Mg-substituted polar orthorhombic ZrO2 with Mg on 3.12% of cation sites, having compensating vacancies on 1.56% and uncompensated vacancies on 3.12% of its O sites, zero stress, single Zr31MgO61 SQS, single domain, axis 1 ∥ long axis, axis 3 ∥ P (fluorite reference) by hybrid DFT (HSE06) (remark: not checked against measurements) => piezoelectric constant d31 -1.3 pm/V, piezoelectric constant d32 -2.0 pm/V, piezoelectric constant d15 0.4 pm/V, piezoelectric constant d24 13.1 pm/V